Simulation summary

| Crystal | Symmetry | Method | Remark | Result |
|---|---|---|---|---|
| CsAgRuCl6 | P312 | r2SCAN+rVV10 | doubtful: it includes the strain energy of another functional's geometry | ΔE_f -1.08 eV per atom |
| SrTl2Se2O8 | R-3m | HISS+SOC | - | C33 29.94 GPa; C44 8.33 GPa; Poisson's ratio (Voigt–Reuss–Hill average) 0.415; polycrystalline P-wave velocity 2.207 km s⁻¹; isotropic aggregate V_S 0.841 km s⁻¹; Θ_D (elastic) 111.1 K |
| HfTiV2N4 (hafnium titanium vanadium nitride) | Pmm2 | AM05 | doubtful: it includes the strain energy of another functional's geometry | ΔE_f -1.42 eV per atom |
| ScPO4 | Cmcm | RPA@r2SCAN | - | ΔE_f -3.09 eV per atom |